Computed values

With HSE06 on r2SCAN+rVV10 geometries, we obtain for antipolar orthorhombic (Pbca) Hf0.5Zr0.5O2 with Gd on 6.25% of the cation sites, Ga on 6.25% of the cation sites and compensating vacancies on 3.12% of the O sites (stress-free, one quasi-random Hf14Zr14Gd2Ga2O62 cell) (remark: not checked against measurements; 4f levels left out) a computed band gap (counting any defect levels) of 5.3 eV.

Calculations on monoclinic P21/c ZrO2 doped with 6.25% Si on the cation sites (on a (111) polar-phase template at -1% epitaxial strain, in its own energetically favored orientation, one Zr30Si2O64 quasirandom configuration) with HSE06 on r2SCAN+rVV10 geometries (remark: not checked against measurements; the monoclinic phase is strongly distorted) yield a computed band gap (counting any defect levels) of 5.7 eV.

With HSE06 on r2SCAN+rVV10 geometries, we obtain for a superlattice built from repeated rutile TiO2/GeO2 (110) bilayers (2 and 1 cation planes in turn, stress-free, space group Cmmm) (remark: not checked against measurements) a computed band gap of 3.3 eV.

Calculations on m-phase Hf0.5Zr0.5O2 with P21/c symmetry (on a (001) polar-phase template at +3% epitaxial strain, in its own energetically favored orientation, one Hf16Zr16O64 quasirandom configuration) with r2SCAN (remark: not checked against measurements) yield a computed band gap of 4.3 eV.